When Sb incorporated on the Te sublattice (next to 1 V and 2 Zr) in VZr3Te8 (R-3m, rhombohedral) (sublattice concentration 1/16) is calculated with rVV10, the substitutional energy is 1.15 eV.

When Cu incorporated on the Ge sublattice in Ti5Ge3 (P63/mcm, hexagonal) (sublattice concentration 1/12) is calculated with hybrid DFT (HSE06), the substitutional energy is 2.31 eV.

We ran DFT (PBEsol) on Tl substituting for Ga (4-fold site) in Sr2Ni4Ga3Sn (C222) (1 in 9) and found that its substitutional energy is 0.80 eV.

When Ag incorporated on the Ti sublattice in InTi3N (R-3m, rhombohedral) (sublattice concentration 1/21) is calculated with hybrid DFT (HSE06) (remark: doubtful: it includes the strain energy of another functional's geometry), the substitutional energy is 1.92 eV.